Calculated properties

Task: estimate the PBE+D3(BJ) result for a sheet of Sn₂GeSe₆ (C2/m) (1 ML).
Answer: valence band maximum below the vacuum level 5.77 eV